{"formula": "orthorhombic CrV", "sg": "Cmmm", "case": "(010)-oriented surface, 4.1 Å thick", "xc": "r2SCAN+rVV10", "work function Φ [eV]": 4.95}
{"formula": "tetragonal Nb₂HfSi₂", "sg": "P4/mbm", "case": "(100)-oriented surface, 13.6 Å thick", "xc": "LDA", "remark": "doubtful: it includes the strain energy of another functional's geometry", "E_surf [J/m²]": 2.94}